DFT results

Calculations on an O atom (bonded to 1 In, 1 Ga and 1 Zn; 3.72 Å from the defect) at interstitial H (charge +1; as a hydroxyl; nearest metals Zn at 2.5 Å, In at 2.7 Å, Ga at 3.2 Å, Ga at 3.4 Å and Zn at 3.5 Å) in low-density a-InGaZnO4 model with ρ = 5.24 g·cm⁻³ with LAK on r²SCAN geometries (remark: such values missed their lab check; a learned potential made the glass) yield a ¹⁷O quadrupole coupling C_Q (eQV_zz/h) of 2.72 MHz.